Ag2Au2GeSb3 in P4/mmm, no. 123 / PBEsol (remark: doubtful: the cell and its end members may not have kept one structure) / ΔH_mix relative to Au4GeSb3 (Pm-3m) and Ag4GeSb3 (Pm-3m): 3.718 meV atom⁻¹